Calculated properties

Q: What does r2SCAN with spin-orbit coupling in second variation give for SrFeC (P4/nmm, #129)?
A: The r2SCAN m_orb at the site with the largest local moment is 0.015 μ_B.